DFT (PBEsol) predicts that monoclinic ordered CaGa2Se3.5S0.5 (Pm) (remark: doubtful) has a directionally averaged hole effective mass (harmonic mean) of 0.596 mₑ.
r2SCAN+D3(BJ)-ATM predicts that LiCuIn2Te4 (I-42m) has a directionally averaged hole effective mass (harmonic mean) of 0.281 mₑ.
optB86b-vdW predicts that Mg2Be4SeS5 (P1) has a directionally averaged hole effective mass (harmonic mean) of 0.602 mₑ and an enthalpy of mixing ΔH_mix from the Cc end members MgBe2Se3 and MgBe2S3 of 3.670 meV per atom.
HSEsol predicts that Hg3In3As2PSe3 (Cm) has a directionally averaged hole effective mass (harmonic mean) of 0.105 mₑ and an enthalpy of mixing ΔH_mix from the R3m end members HgInAsSe and HgInPSe of -0.230 meV per atom.
DFT (r2SCAN) gives KNaCa2Br6 (R3) a directionally averaged hole effective mass (harmonic mean) of 1.153 mₑ.
DFT (r2SCAN) gives tetragonal K5LiO2Po (P4/mmm) a directionally averaged hole effective mass (harmonic mean) of 2.267 mₑ.
DFT (r2SCAN) gives rhombohedral TlPbBr3 (R3c) a directionally averaged hole effective mass (harmonic mean) of 0.440 mₑ.
DFT (PBEsol) predicts that Pb6SSe4Te (P3m1) (remark: doubtful: the gap is so narrow that the bands may be inverted) has a directionally averaged hole effective mass (harmonic mean) of 0.101 mₑ.
MVS gives tetragonal LiCuSc2Te4 (I-42m) (remark: doubtful) a directionally averaged hole effective mass (harmonic mean) of 1.652 mₑ.
mBJ gives tetragonal CuInSiSe4 (I-4) (remark: doubtful) a directionally averaged hole effective mass (harmonic mean) of 0.650 mₑ.
DFT (r2SCAN) gives triclinic KScIn2I5Cl (P1) (remark: doubtful) a directionally averaged hole effective mass (harmonic mean) of 2.462 mₑ.
hybrid DFT (HSE06) predicts that In3Al2P2Sb3 (R3m) (remark: doubtful: the gap is so narrow that the bands may be inverted) has a directionally averaged hole effective mass (harmonic mean) of 0.136 mₑ.
OFR2 gives rhombohedral KNa2Sb (R3m) (remark: doubtful) a directionally averaged hole effective mass (harmonic mean) of 0.536 mₑ.
BLYP predicts that MgZn2HgTe4 (Pm) has a directionally averaged hole effective mass (harmonic mean) of 0.155 mₑ.
DFT (r2SCAN) predicts that MgZnGe2P4 (I-4) has a directionally averaged hole effective mass (harmonic mean) of 0.265 mₑ.
LDA (VWN) gives tetragonal ordered Na0.5Li0.5Cl0.75Br0.25 (P4/mmm) a directionally averaged hole effective mass (harmonic mean) of 1.161 mₑ.
rSCAN gives InSe3 (P1) (remark: doubtful) a directionally averaged hole effective mass (harmonic mean) of 0.934 mₑ.
r2SCAN+rVV10 gives Ba4Cd2Sb3P (Cm) a directionally averaged hole effective mass (harmonic mean) of 0.393 mₑ.
DFT (PBEsol) gives orthorhombic BeCdPo2 (Pmn21) (remark: doubtful: the gap is so narrow that the bands may be inverted) a directionally averaged hole effective mass (harmonic mean) of 0.057 mₑ.
MGGAC gives tetragonal SrAgSeCl (P4/nmm) a directionally averaged hole effective mass (harmonic mean) of 0.912 mₑ.
DFT (r2SCAN) predicts that Ba2SrZn3O6 (C2) has a directionally averaged hole effective mass (harmonic mean) of 2.250 mₑ, a largest normal-mode wavenumber at the simulation cell's Brillouin-zone center of 640.2 cm⁻¹ and an enthalpy of mixing ΔH_mix from the P3121 end members BaZnO2 and SrZnO2 of 1.794 meV per atom.
r2SCAN+D3(BJ) gives triclinic ordered TiS2Br1.5Cl0.5 (P1) a directionally averaged hole effective mass (harmonic mean) of 1.688 mₑ.
mBJ gives monoclinic ordered In0.25Al0.75P0.5Sb0.25As0.25 (Cm) a directionally averaged hole effective mass (harmonic mean) of 0.309 mₑ.
DFT (r2SCAN) predicts that hexagonal KAgTe (P-6m2) has a directionally averaged hole effective mass (harmonic mean) of 0.254 mₑ.
HLE17 predicts that rhombohedral ordered Sc0.4In0.4Al0.2N (R-3m) has a directionally averaged hole effective mass (harmonic mean) of 0.734 mₑ.
DFT (PBEsol) predicts that monoclinic AgBi3O6 (P2/m) has a directionally averaged hole effective mass (harmonic mean) of 2.539 mₑ, a modulus of rigidity (Hill average) of 31.35 GPa, an E_VRH of 84.00 GPa, a ν_VRH of 0.340 and a polycrystalline longitudinal sound velocity of 3.753 km/s.
DFT (PBEsol) gives tetragonal LiCuSc2Se4 (I-42m) a directionally averaged hole effective mass (harmonic mean) of 1.710 mₑ, a modulus of rigidity (Hill average) of 9.02 GPa, an E_VRH of 25.42 GPa, a C11 of 56.23 GPa and a C12 of 45.48 GPa.
GLLB-SC gives Pb3SSeTe (P3m1) (remark: doubtful) a directionally averaged hole effective mass (harmonic mean) of 0.136 mₑ.
DFT (r2SCAN) gives monoclinic CsLi2Au3Br6 (C2/m) (remark: doubtful) a directionally averaged hole effective mass (harmonic mean) of 2.007 mₑ.
TASK gives CaBi2S4 (C2/m) a directionally averaged hole effective mass (harmonic mean) of 0.865 mₑ.
DFT (PBEsol) predicts that rhombohedral ordered Ba0.5Sr0.5Se0.5Te0.5 (R3m) has a directionally averaged hole effective mass (harmonic mean) of 0.407 mₑ.
rVV10 gives rhombohedral SnZnSe2 (R3m) a directionally averaged hole effective mass (harmonic mean) of 0.372 mₑ, a modulus of rigidity (Hill average) of 13.04 GPa, an E_VRH of 33.84 GPa, a C11 of 65.86 GPa and a C12 of 24.20 GPa.